First-principles data

When YbPd4Pt [Cmmm] is calculated with PBEsol (remark: doubtful: the cell and its end members may not have kept one structure), the energy of mixing from YbPt5 and YbPd5 in the P6/mmm structure is -15.00 meV/atom.
We ran HSE06 on Rb4NiO4 [C2/m] and found that its largest spin moment on one atom is 1.128 μB.
We ran r²SCAN on a slab model of the (110) surface of Ni2PtFe3 (thickness ≈ 7 Å, indices referred to the ordered cell, W substituted for the outermost Fe) and found that its work function is 4.72 eV.
We ran HSE06 on a (110)-oriented surface of orthorhombic CuLaO3 [Pbcm] (7.6-Å-thick slab) and found that its theoretical band gap is 2.12 eV.
We ran r²SCAN+rVV10 on a copper dopant on a chromium site (Cu_{Cr}) (8-fold site) in orthorhombic Au5Cr3 [Cmmm] (8.33% Cu substitution) (remark: not the ground state) and found that its density of states within about 0.4 eV of the Fermi level is 0.526 states/eV per atom, its spin polarisation near the Fermi level is 39.26 %, its net spin moment of the cell is 47.4 μB and its largest spin moment on one atom is 3.974 μB.
We ran rVV10 on a neutral Sn-on-Se antisite (site 5 of 5) in Zr2Sn2S3Se5 [P3m1] (36-atom cell) (remark: doubtful: the moment doesn't fit the electron count, so bands are partly filled on this k-mesh) and found that its theoretical widest gap near the Fermi level is 0.254 eV and its theoretical gap between filled and empty levels is 0.000 eV.
We ran WC on a (110)-oriented surface of orthorhombic AuRh2La2 [Cmmm] (3.8-Å-thick slab) and found that its work function is 2.16 eV.
When the (10-10) surface of Sc4PtCu2Ga [R-3m] (6.6 Å film) is calculated with PBEsol, the density of states within about 0.2 eV of the Fermi level is 0.736 states/eV per atom.
We ran WC on a (100)-oriented surface of orthorhombic InNi2Zr2 [Cmmm] (7.8-Å-thick slab) and found that its density of states within about 0.2 eV of the Fermi level is 0.922 states/eV per atom.
We ran HISS on a (001)-oriented surface of cubic RuSeTe [P2_13] (9.2-Å-thick slab) and found that its electron affinity is 3.86 eV.
When a neutral N vacancy (site 3 of 4) in Zr7TaC4N4 [Pm] (32-atom cell) is calculated with HSE06, the density of states within about 0.4 eV of the Fermi level is 0.251 states/eV per atom.
When an antimony dopant on a tellurium site (Sb_{Te}) in orthorhombic HgK2Te2 [Ibam] (1 in every 12 substituted) is calculated with HSE06, the lattice constant a is 7.389 Å, the lattice constant b is 14.33 Å, the lattice constant c is 7.448 Å, the mean distance from the doped site to its 2 nearest neighbours is 2.785 Å and the change in volume per atom is 0.225 %.
We ran TASK on a sheet of CoTe [P4/nmm] (1 layer) and found that its density of states within about 0.2 eV of the Fermi level is 1.175 states/eV per atom.
When monoclinic Zn4CrHf7N4 [Cm] is calculated with PBEsol+DMFT, the theoretical band gap is 0.00 eV.
We ran PBEsol on a neutral native gold interstitial (Au_{i}) in rhombohedral InAuO2 [R-3m] (28 atoms/cell) and found that its density of states within about 0.4 eV of the Fermi level is 0.087 states/eV per atom.
We ran r²SCAN-L on C substituting for B in CaInB2O6 [R-3] (1 in 8) (remark: doubtful: it includes the strain energy of another functional's geometry) and found that its substitution energy is 0.87 eV.
We ran optPBE-vdW on a slab model of the (001) surface of InPt3Rh (film thickness ca. 8 Å, Miller indices {110} in the underlying tetragonal lattice, Al substitution at the outermost In positions) and found that its work function is 5.38 eV.
When triclinic Cd10SSe5Te4 [P1] is calculated with r²SCAN0, the theoretical widest gap near the Fermi level is 1.840 eV and the theoretical gap between filled and empty levels is 1.840 eV.
We ran PBEsol on Au substituting for Mg in SrMg2H6 [P4/mmm] (1 in 8) (remark: doubtful: the moment doesn't fit the electron count, so bands are partly filled on this k-mesh) and found that its theoretical widest gap near the Fermi level is 0.417 eV and its theoretical gap between filled and empty levels is 0.000 eV.
When monoclinic In4Au3Ag5Mg2Ca2 [Cm] is calculated with r²SCAN, the formation energy is -0.35 eV per atom.
When a mercury dopant on a silver site (Hg_{Ag}) in cubic InAgCa2 [Fm-3m] (1 in every 8 substituted) is calculated with HSE06, the substitution energy is -0.63 eV.
When a bismuth dopant on a selenium site (Bi_{Se}) (site 3 of 7) in triclinic Mo3TiSe7Te [P1] (1 in every 14 substituted) is calculated with HSE06+D3(BJ), the substitution energy is 2.13 eV.
We ran HSE06 on a neutral H interstitial in K2MgC2O6 [R-3m] (33-atom cell) (remark: doubtful: the result may have an error that comes from the set-up or the analysis) and found that its largest spin moment on one atom is 0.261 μB.
When a (110)-oriented surface of orthorhombic RbIO3 (rubidium iodate) [Pmn2_1] (10.9-Å-thick slab) is calculated with rSCAN, the electron affinity is 2.23 eV.